Simulation summary

| compound | space group | case | theory | remark | result |
|---|---|---|---|---|---|
| CuFeS2 | P-4m2 | - | DFT (PBEsol) | doubtful | density of states within about 0.2 eV of the Fermi energy 0.895 states/eV per atom; average Fermi velocity 3.204 10⁵ m/s |
| Ag₃Ni₂ | Immm | same cell size and shape as Ni₂Cu₃ | DFT (r2SCAN) | - | density of states within about 0.2 eV of the Fermi energy 0.716 states/eV per atom; G_Hill 102.2 GPa; modulus of elasticity (Hill average) 286.8 GPa; Poisson's ratio from the Hill-averaged bulk and shear moduli 0.404; polycrystalline longitudinal sound velocity 6.892 km s⁻¹; polycrystalline transverse sound velocity 2.772 km s⁻¹ |
| Ga₂Ag₃Ni₃ | Pmmm | - | DFT (r2SCAN) | - | density of states within about 0.2 eV of the Fermi energy 0.403 states/eV per atom; G_Hill 49.28 GPa; modulus of elasticity (Hill average) 132.7 GPa; Poisson's ratio from the Hill-averaged bulk and shear moduli 0.346; polycrystalline longitudinal sound velocity 4.666 km s⁻¹; polycrystalline transverse sound velocity 2.264 km s⁻¹ |
| Na3SbTe4 | C2/m | on the lattice of Ag3SbTe4 | WC | - | density of states within about 0.2 eV of the Fermi energy 0.888 states/eV per atom |